formula & space group & case & theory & remark & result \\
\hline
gas-phase reaction Hf(NEt2)4 + H2O → Hf(NEt2)3(OH) + HNEt2 & - & - & PBE0-D3(BJ) & - & modulus of the imaginary harmonic frequency of the transition structure 531 cm^-1; d(O-H) of the breaking bond in the transition state 1.110 angstrom; d(Hf-N) of the breaking bond in the transition state 2.219 angstrom; TS N-H bond distance (bond being made) 1.436 angstrom; TS Hf-O bond distance (bond being made) 2.335 angstrom \\
T-phase (P42/nmc) Hf$_{0.5}$Zr$_{0.5}$O$_{2}$ (110) film with 6 layers of metal ions and vacuum on both sides & - & indexed on a 3.6 × 3.6 × 5.2 Å cell, Hf and Zr in alternate planes, with 1 HCl taken up on each face per 26 Å² cell & r2SCAN+rVV10 & not checked against measurements; it may have no barrier to the lower form; sensitive to the arrangement of H; only metastable; the k-mesh can miss a band edge & average bulk-based EA of the two surfaces 2.96 eV \\
N on O's site in amorphous In-Zn oxide (In:Zn = 1:2) & - & at an O site originally bonded to Zn at 1.88 Å, Zn at 1.92 Å, Zn at 1.94 Å, Zn at 2.12 Å & HSE06 (relaxed in HSE06) & a learned potential made the glass; not checked against measurements, and a related check on crystals missed; one site in one model & O vacancy filling energy relative to ½N$_{2}$ (q = 0 empty, q = -1 filled, E$_{F}$ at the CBM, negative if exothermic) 1.06 eV; O vacancy filling energy relative to ½N$_{2}$ (q = +2 empty, q = -1 filled, E$_{F}$ at the CBM, negative if exothermic) 1.81 eV \\
Al(CH3CH(CH2)CH3)2(N(CH3)2) adsorbed on Al-terminated Al3Ta(110) & - & - & detailed balance with unit sticking on r2SCAN+rVV10//rev-vdW-DF2 & the same calculation in rev-vdW-DF2 missed its lab check on binding energies & desorption rate constant at 200 °C, log10(k/s⁻¹) -3.7; desorption rate constant at 300 °C, log10(k/s⁻¹) 0.4; desorption rate constant at 400 °C, log10(k/s⁻¹) 3.3 \\
diamond cubic silicon & Fd$\bar{3}$m & interstitial Y atom, charge +2, spin 1/2, about C3v symmetry, nucleus: Si with 4 Si at 2.35 to 2.36 Å, 6.11 Å from the atom with the most spin, mean of 6 alike & PBEsol on HSE06 geometries & the isotropic part lacks core polarization & ²⁹Si isotropic hyperfine coupling constant -7.80 MHz; anisotropic ²⁹Si hyperfine constant b (A∥ = a + 2b) -0.40 MHz \\
S on the Al site at the Σ11 (113)[1$\bar{1}$0] symmetric tilt grain boundary in L1_2 Al$_{3}$Sc & - & substituting on the most compressed Al site, one solute atom per 1.11 nm² & r2SCAN & not checked against measurements & segregation energy E$_{seg}$ (zero: solute substituting in bulk Al$_{3}$Sc, negative: bound) -0.45 eV \\
polar orthorhombic (Pca21) HfO$_{2}$ & - & clamped to the polar phase's (011) plane at +3% biaxial strain, in its own lowest orientation & HSE06 on r2SCAN+rVV10 geometries & not checked against measurements & calculated electronic band gap 6.14 eV \\
amorphous Si3N4 with 4.3 NH2 and 4.3 NH per nm² & - & Mo(CO)6 adsorbed on a full inhibitor layer of 1,2,4-triazole (bound by triazole + NH2* → C2H2N3* + NH3; 3.4 per nm²), 1.16 nm² cell, gas at 10 Pa & transition-state theory on ωB97M-V//r2SCAN+rVV10 & not checked against measurements; one patch of a glass that a learned potential made; the slab has a lower form; with estimated vibrations & common logarithm of the fraction of sites occupied by the intact molecule at equilibrium at 250 °C, disregarding reactions -6.1 \\
gaseous [InMe2(OMe)]2 & - & - & PBE0-D3(BJ) & - & permanent electric dipole moment 0.01 D; energy of the highest occupied molecular orbital -6.86 eV; calculated HOMO/LUMO gap, ΔE$_{H}$-L 6.35 eV; ZPVE 593.0 kJ mol⁻¹; entropy at 298 K and standard pressure 616 J/(mol K); harmonic ν̃ of the most intense IR band 1103 cm^-1 \\
amorphous In-Ga-Zn oxide (In:Ga:Zn = 2:1:1) & - & O vacancy (charge +1; the missing O was bonded to 3 In and 1 Zn; nearest metals In at 2.0 Å, Zn at 2.1 Å, In at 2.3 Å, In at 2.3 Å and In at 3.7 Å) & r2SCAN & not checked against measurements; a learned potential made the glass; it may ionize in a larger cell; this form is never the stable one in HSE06 & root-mean-square width of the entire electron spin resonance spectrum arising from indium, gallium and hydrogen hyperfine interactions 158.8 mT; standard deviation of the full EPR spectrum due to In, Ga and H hyperfine splittings excluding the largest-contributing nucleus 86.7 mT; unpaired-spin participation ratio relative to the cell size (about 170 atoms) 0.130 \\
Si$_{2}$Cl$_{6}$(ads) → SiCl$_{2}$SiCl$_{3}$(ads) + Cl(ads) on Si-terminated NiSi$_{2}$(111) & - & - & optB88-vdW//rev-vdW-DF2 & the same calculation in rev-vdW-DF2 missed its lab check & barrier height from the adsorbed reactant to the transition state 0.64 eV; saddle-point energy with respect to the gaseous reactant -0.01 eV \\
InGaZnO4 & P2/m & W on Ga's site, with its cations ordered, in its lowest form at each charge & r2SCAN & one charge would lose its carrier to a band; not checked against measurements & ε(2+/+) − E$_{v}$ 2.15 eV; pressure coefficient of ε(+2/+1) − E$_{V}$ -16 meV/GPa; linear pressure coefficient of E$_{CBM}$ − ε(+2/+1) 35 meV/GPa \\